* Mo substituting for Al at the Σ3 (112)[1-10] symmetric tilt grain boundary in CsCl-type RuAl, 1.15 solute atoms per nm²: RPBE (remark: not checked against measurements) minimum E_seg with respect to an equivalent bulk RuAl site (negative if bound) -0.47 eV